With r²SCAN, we obtain for Sc2PS (R-3m) a resistivity at 300 K of a square wire 8 nm wide in r2SCAN, with any correction for spin-orbit coupling of 31.2 μΩ cm, a Drude lifetime of the electrons at 300 K in r2SCAN, with any correction for spin-orbit coupling of 12.9 fs, a phonon-limited resistivity at 77 K by Ziman's formula in r2SCAN, with any correction for spin-orbit coupling of 1.33 μΩ cm, a plasma energy in r2SCAN, with any correction for spin-orbit coupling of 5.06 eV, a rise of the phonon-limited resistivity with temperature at 300 K in r2SCAN, with any correction for spin-orbit coupling of 0.398 % per K and a ratio of the highest to the lowest resistivity by direction in r2SCAN, with any correction for spin-orbit coupling of 1.19.

Calculations on RhCu8 (I4/mmm) with r²SCAN yield a resistivity at 300 K of a square wire 8 nm wide in r2SCAN, with any correction for spin-orbit coupling of 10.6 μΩ cm, a Drude lifetime of the electrons at 300 K in r2SCAN, with any correction for spin-orbit coupling of 31.3 fs, a phonon-limited resistivity at 77 K by Ziman's formula of 0.68 μΩ cm, a plasma energy in r2SCAN, with any correction for spin-orbit coupling of 5.89 eV, a rise of the phonon-limited resistivity with temperature at 300 K in r2SCAN, with any correction for spin-orbit coupling of 0.364 % per K and a ratio of the highest to the lowest resistivity by direction in r2SCAN, with any correction for spin-orbit coupling of 1.07.

With r²SCAN, we obtain for intermetallic Ca2Zn7Ga (Amm2) (spin-orbit: if heavy) a resistivity at 300 K of a square wire 8 nm wide in r2SCAN, with any correction for spin-orbit coupling of 35.7 μΩ cm.

With r²SCAN, we obtain for Ti4GeN2 (Cmcm) a resistivity at 300 K of a square wire 8 nm wide in r2SCAN, with any correction for spin-orbit coupling of 37.5 μΩ cm, a Drude lifetime of the electrons at 300 K in r2SCAN, with any correction for spin-orbit coupling of 13.2 fs, a phonon-limited resistivity at 77 K by Ziman's formula in r2SCAN, with any correction for spin-orbit coupling of 3.46 μΩ cm, a plasma energy in r2SCAN, with any correction for spin-orbit coupling of 2.93 eV, a rise of the phonon-limited resistivity with temperature at 300 K of 0.431 % per K and a ratio of the highest to the lowest resistivity by direction in r2SCAN, with any correction for spin-orbit coupling of 2.95.

With r²SCAN, we obtain for intermetallic Na2CdIn (Pmma) (spin-orbit: if heavy) a resistivity at 300 K of a square wire 8 nm wide in r2SCAN, with any correction for spin-orbit coupling of 39.1 μΩ cm.

With r²SCAN, we obtain for La3AgO (Cmcm) a resistivity at 300 K of a square wire 8 nm wide in r2SCAN, with any correction for spin-orbit coupling of 122.3 μΩ cm, a Drude lifetime of the electrons at 300 K in r2SCAN, with any correction for spin-orbit coupling of 4.6 fs, a phonon-limited resistivity at 77 K by Ziman's formula in r2SCAN, with any correction for spin-orbit coupling of 28.92 μΩ cm, a plasma energy in r2SCAN, with any correction for spin-orbit coupling of 2.82 eV, a rise of the phonon-limited resistivity with temperature at 300 K of 0.343 % per K and a ratio of the highest to the lowest resistivity by direction in r2SCAN, with any correction for spin-orbit coupling of 1.47.

With r²SCAN, we obtain for intermetallic TiNb5 (Cmmm) a resistivity at 300 K of a square wire 8 nm wide in r2SCAN, with any correction for spin-orbit coupling of 37.4 μΩ cm, a Drude lifetime of the electrons at 300 K in r2SCAN, with any correction for spin-orbit coupling of 3.0 fs, a phonon-limited resistivity at 77 K by Ziman's formula of 7.26 μΩ cm, a plasma energy in r2SCAN, with any correction for spin-orbit coupling of 6.28 eV, a rise of the phonon-limited resistivity with temperature at 300 K in r2SCAN, with any correction for spin-orbit coupling of 0.354 % per K and a ratio of the highest to the lowest resistivity by direction in r2SCAN, with any correction for spin-orbit coupling of 1.49.

With r²SCAN, we obtain for Ti3SiN2 (P63/mmc) a resistivity at 300 K of a square wire 8 nm wide in r2SCAN, with any correction for spin-orbit coupling of 65.4 μΩ cm, a Drude lifetime of the electrons at 300 K of 9.23 fs, a phonon-limited resistivity at 77 K by Ziman's formula in r2SCAN, with any correction for spin-orbit coupling of 3.96 μΩ cm, a plasma energy in r2SCAN of 3.17 eV, a rise of the phonon-limited resistivity with temperature at 300 K in r2SCAN, with any correction for spin-orbit coupling of 0.447 % per K and a ratio of the highest to the lowest resistivity by direction in r2SCAN, with any correction for spin-orbit coupling of 1.24.

With r²SCAN, we obtain for ScNb2B6 (P6/mmm) a resistivity at 300 K of a square wire 8 nm wide in r2SCAN, with any correction for spin-orbit coupling of 20.0 μΩ cm, a Drude lifetime of the electrons at 300 K in r2SCAN, with any correction for spin-orbit coupling of 16.9 fs, a phonon-limited resistivity at 77 K by Ziman's formula in r2SCAN, with any correction for spin-orbit coupling of 0.51 μΩ cm, a plasma energy in r2SCAN, with any correction for spin-orbit coupling of 6.04 eV, a rise of the phonon-limited resistivity with temperature at 300 K in r2SCAN, with any correction for spin-orbit coupling of 0.487 % per K and a ratio of the highest to the lowest resistivity by direction of 1.18.

Calculations on intermetallic LaZn2Al2 (I4/mmm) with r²SCAN yield a resistivity at 300 K of a square wire 8 nm wide in r2SCAN, with any correction for spin-orbit coupling of 33.2 μΩ cm, a Drude lifetime of the electrons at 300 K in r2SCAN, with any correction for spin-orbit coupling of 15.3 fs, a phonon-limited resistivity at 77 K by Ziman's formula of 2.13 μΩ cm, a plasma energy in r2SCAN, with any correction for spin-orbit coupling of 4.81 eV, a rise of the phonon-limited resistivity with temperature at 300 K in r2SCAN, with any correction for spin-orbit coupling of 0.366 % per K and a ratio of the highest to the lowest resistivity by direction in r2SCAN, with any correction for spin-orbit coupling of 1.99.

With r²SCAN, we obtain for intermetallic Sc3Rh4Zn (R-3m) a resistivity at 300 K of a square wire 8 nm wide in r2SCAN, with any correction for spin-orbit coupling of 27.3 μΩ cm, a Drude lifetime of the electrons at 300 K in r2SCAN, with any correction for spin-orbit coupling of 35.5 fs, a phonon-limited resistivity at 77 K by Ziman's formula in r2SCAN, with any correction for spin-orbit coupling of 0.97 μΩ cm, a plasma energy in r2SCAN, with any correction for spin-orbit coupling of 4.54 eV, a rise of the phonon-limited resistivity with temperature at 300 K of 0.368 % per K and a ratio of the highest to the lowest resistivity by direction in r2SCAN, with any correction for spin-orbit coupling of 1.03.

With r²SCAN, we obtain for CoLaGeN (P4/nmm) a resistivity at 300 K of a square wire 8 nm wide in r2SCAN, with any correction for spin-orbit coupling of 74.3 μΩ cm, a Drude lifetime of the electrons at 300 K in r2SCAN, with any correction for spin-orbit coupling of 11.4 fs, a phonon-limited resistivity at 77 K by Ziman's formula in r2SCAN, with any correction for spin-orbit coupling of 5.87 μΩ cm, a plasma energy in r2SCAN, with any correction for spin-orbit coupling of 2.99 eV, a rise of the phonon-limited resistivity with temperature at 300 K in r2SCAN, with any correction for spin-orbit coupling of 0.386 % per K and a ratio of the highest to the lowest resistivity by direction in r2SCAN, with any correction for spin-orbit coupling of 1.17.

Calculations on rock-salt ScS (Fm-3m) with r²SCAN yield a resistivity at 300 K of a square wire 8 nm wide in r2SCAN, with any correction for spin-orbit coupling of 38.2 μΩ cm, a Drude lifetime of the electrons at 300 K in r2SCAN, with any correction for spin-orbit coupling of 3.4 fs, a phonon-limited resistivity at 77 K by Ziman's formula in r2SCAN, with any correction for spin-orbit coupling of 5.37 μΩ cm, a plasma energy in r2SCAN, with any correction for spin-orbit coupling of 6.70 eV, a rise of the phonon-limited resistivity with temperature at 300 K of 0.358 % per K and a ratio of the highest to the lowest resistivity by direction in r2SCAN, with any correction for spin-orbit coupling of 1.00.

Calculations on AlTi2C MAX phase (P63/mmc) with r²SCAN yield a resistivity at 300 K of a square wire 8 nm wide in r2SCAN, with any correction for spin-orbit coupling of 16.8 μΩ cm, a Drude lifetime of the electrons at 300 K in r2SCAN, with any correction for spin-orbit coupling of 28.1 fs, a phonon-limited resistivity at 77 K by Ziman's formula in r2SCAN, with any correction for spin-orbit coupling of 0.66 μΩ cm, a plasma energy in r2SCAN, with any correction for spin-orbit coupling of 3.95 eV, a rise of the phonon-limited resistivity with temperature at 300 K in r2SCAN, with any correction for spin-orbit coupling of 0.449 % per K and a ratio of the highest to the lowest resistivity by direction in r2SCAN, with any correction for spin-orbit coupling of 3.95.

Calculations on zirconium ruthenium carbide (ZrRu3C) (Pm-3m) with r²SCAN yield a resistivity at 300 K of a square wire 8 nm wide in r2SCAN, with any correction for spin-orbit coupling of 36.9 μΩ cm, a Drude lifetime of the electrons at 300 K in r2SCAN, with any correction for spin-orbit coupling of 24.2 fs, a phonon-limited resistivity at 77 K by Ziman's formula in r2SCAN, with any correction for spin-orbit coupling of 1.35 μΩ cm, a plasma energy in r2SCAN, with any correction for spin-orbit coupling of 4.18 eV, a rise of the phonon-limited resistivity with temperature at 300 K in r2SCAN, with any correction for spin-orbit coupling of 0.380 % per K and a ratio of the highest to the lowest resistivity by direction in r2SCAN, with any correction for spin-orbit coupling of 1.00.

Calculations on intermetallic ZrNb2Pd9 (I4/mmm) with r²SCAN yield a resistivity at 300 K of a square wire 8 nm wide in r2SCAN, with any correction for spin-orbit coupling of 21.1 μΩ cm, a Drude lifetime of the electrons at 300 K of 24.3 fs, a phonon-limited resistivity at 77 K by Ziman's formula in r2SCAN, with any correction for spin-orbit coupling of 1.87 μΩ cm, a plasma energy in r2SCAN of 4.09 eV, a rise of the phonon-limited resistivity with temperature at 300 K in r2SCAN, with any correction for spin-orbit coupling of 0.360 % per K and a ratio of the highest to the lowest resistivity by direction in r2SCAN, with any correction for spin-orbit coupling of 2.92.

With r²SCAN, we obtain for intermetallic Sc3Ni2Zn3 (Cmcm) (spin-orbit: if heavy) a resistivity at 300 K of a square wire 8 nm wide in r2SCAN, with any correction for spin-orbit coupling of 45.8 μΩ cm.

With r²SCAN, we obtain for Ti4CO (I-4m2) (spin-orbit: if heavy) a resistivity at 300 K of a square wire 8 nm wide in r2SCAN, with any correction for spin-orbit coupling of 76.5 μΩ cm.

Calculations on indium zirconium nitride (InZr3N2) (P63/mmc) with r²SCAN yield a resistivity at 300 K of a square wire 8 nm wide in r2SCAN, with any correction for spin-orbit coupling of 114.1 μΩ cm, a Drude lifetime of the electrons at 300 K in r2SCAN, with any correction for spin-orbit coupling of 7.6 fs, a phonon-limited resistivity at 77 K by Ziman's formula of 10.11 μΩ cm, a plasma energy in r2SCAN, with any correction for spin-orbit coupling of 2.67 eV, a rise of the phonon-limited resistivity with temperature at 300 K in r2SCAN, with any correction for spin-orbit coupling of 0.407 % per K and a ratio of the highest to the lowest resistivity by direction in r2SCAN, with any correction for spin-orbit coupling of 1.06.

With r²SCAN, we obtain for intermetallic Zr6ZnIn5 (Cmmm) a resistivity at 300 K of a square wire 8 nm wide in r2SCAN, with any correction for spin-orbit coupling of 30.2 μΩ cm, a Drude lifetime of the electrons at 300 K in r2SCAN, with any correction for spin-orbit coupling of 11.1 fs, a phonon-limited resistivity at 77 K by Ziman's formula of 3.87 μΩ cm, a plasma energy in r2SCAN, with any correction for spin-orbit coupling of 4.48 eV, a rise of the phonon-limited resistivity with temperature at 300 K in r2SCAN, with any correction for spin-orbit coupling of 0.354 % per K and a ratio of the highest to the lowest resistivity by direction in r2SCAN, with any correction for spin-orbit coupling of 3.21.

Calculations on SrPd (Cmcm) with r²SCAN yield a resistivity at 300 K of a square wire 8 nm wide in r2SCAN, with any correction for spin-orbit coupling of 60.9 μΩ cm, a Drude lifetime of the electrons at 300 K in r2SCAN, with any correction for spin-orbit coupling of 48.1 fs, a phonon-limited resistivity at 77 K by Ziman's formula in r2SCAN, with any correction for spin-orbit coupling of 5.80 μΩ cm, a plasma energy in r2SCAN, with any correction for spin-orbit coupling of 1.94 eV, a rise of the phonon-limited resistivity with temperature at 300 K in r2SCAN, with any correction for spin-orbit coupling of 0.342 % per K and a ratio of the highest to the lowest resistivity by direction of 1.62.

With r²SCAN, we obtain for TiP-type ZrAs (P63/mmc) a resistivity at 300 K of a square wire 8 nm wide in r2SCAN, with any correction for spin-orbit coupling of 55.4 μΩ cm, a Drude lifetime of the electrons at 300 K in r2SCAN, with any correction for spin-orbit coupling of 15.2 fs, a phonon-limited resistivity at 77 K by Ziman's formula in r2SCAN, with any correction for spin-orbit coupling of 5.29 μΩ cm, a plasma energy in r2SCAN, with any correction for spin-orbit coupling of 2.95 eV, a rise of the phonon-limited resistivity with temperature at 300 K in r2SCAN, with any correction for spin-orbit coupling of 0.366 % per K and a ratio of the highest to the lowest resistivity by direction of 1.61.

Calculations on lanthanum nickel zinc germanide (La2Ni4ZnGe3) (P-4m2) with r²SCAN yield a resistivity at 300 K of a square wire 8 nm wide in r2SCAN, with any correction for spin-orbit coupling of 53.7 μΩ cm, a Drude lifetime of the electrons at 300 K in r2SCAN, with any correction for spin-orbit coupling of 7.4 fs, a phonon-limited resistivity at 77 K by Ziman's formula in r2SCAN, with any correction for spin-orbit coupling of 8.99 μΩ cm, a plasma energy in r2SCAN of 3.81 eV, a rise of the phonon-limited resistivity with temperature at 300 K in r2SCAN, with any correction for spin-orbit coupling of 0.349 % per K and a ratio of the highest to the lowest resistivity by direction in r2SCAN, with any correction for spin-orbit coupling of 1.56.

With r²SCAN, we obtain for NiPdSi2 (P21/m) a resistivity at 300 K of a square wire 8 nm wide in r2SCAN, with any correction for spin-orbit coupling of 23.1 μΩ cm, a Drude lifetime of the electrons at 300 K in r2SCAN, with any correction for spin-orbit coupling of 11.6 fs, a phonon-limited resistivity at 77 K by Ziman's formula in r2SCAN, with any correction for spin-orbit coupling of 2.16 μΩ cm, a plasma energy in r2SCAN, with any correction for spin-orbit coupling of 5.19 eV, a rise of the phonon-limited resistivity with temperature at 300 K in r2SCAN, with any correction for spin-orbit coupling of 0.377 % per K and a ratio of the highest to the lowest resistivity by direction in r2SCAN, with any correction for spin-orbit coupling of 1.14.